{"formula": "hydroxylated m-HfO₂(-111) with terminal and bridging OH coverages of 2.3 and 2.3 nm⁻²", "case": "surface Hf atom (bonded to 6 O, and to Cl of the adsorbate; 1.8 Å below the adsorbate-free surface's top heavy atom; one of 2 alike) beside intact adsorbed InCl3, surface coverage 0.76 nm⁻²", "xc": "PBEsol ΔSCF on r²SCAN+rVV10 geometries", "remark": "its lab check passed, but had no case like this; less sure for a transition metal in a compound", "Hf 4f7/2 BE shift from the substrate signal [eV]": 0.08}